{"compound": "methyl-functionalized amorphous SiO2 (model of SiOCH) with 2.8 Si-CH3/nm² and 1.4 OH/nm²", "system": "reaction Mo(MeCp)(CO)2(NO) → Mo(MeCp)(CO)(NO)* + CO (Mo(MeCp)(CO)2(NO) = dicarbonyl(methylcyclopentadienyl)(nitrosyl)molybdenum), 1.45 nm² cell", "method": "rev-vdW-DF2//r²SCAN+rVV10", "remark": "r2SCAN+rVV10 missed its lab check on barriers; from a constrained structure, not a true saddle; one patch of a glass that a learned potential made; the slab may have a lower form", "reaction barrier from the adsorbed state [eV]": 1.75, "transition-state energy referenced to the reactants at infinite separation [eV]": 1.03}
{"compound": "H-covered Si(001)-2×1, strained by +1.5% in its plane", "system": "reaction Si2H6(g) + H* → SiH3* + SiH4(g) (exchange with a surface group; the molecule's Si atom gives one of its own H atoms to the leaving group, and takes the surface's) at a surface Si atom, 2.44 nm² cell", "method": "rev-vdW-DF2//r²SCAN+rVV10", "remark": "not checked against measurements", "energy barrier measured from the adsorbed state [eV]": 1.78, "apparent barrier referenced to separated reactants [eV]": 1.41, "reverse barrier relative to an intermediate state [eV]": 1.88, "overall kinetic barrier for reaction and desorption (largest cumulative climb between any state and a later one) [eV]": 1.78}
{"compound": "SH/H-terminated Ge(100)-(2×1), one SH and one H per dimer, with the SH groups all on one side of the row", "system": "etch step (*Ge)2(*GeH)Ge(SH) + HF(g) + HF(g) → (*Ge)2(*GeH)GeF + HF(g) + H2S(g) (HF replacing SH, with a second HF as the proton's relay), at a site where one Ge atom starts bonded to S at 2.26, Ge at 2.45, Ge at 2.46, Ge at 2.50 Å, 1.28 nm² cell", "method": "r²SCAN+rVV10", "remark": "this method missed its lab check on barriers", "energy barrier from the adsorbed state [eV]": 0.79, "energy of the TS referenced to the separated reactants [eV]": -0.12, "E_a,rev (from the adsorbed products) [eV]": 0.51, "overall barrier height with desorption, max(E_j − E_i) for state j after state i [eV]": 1.03}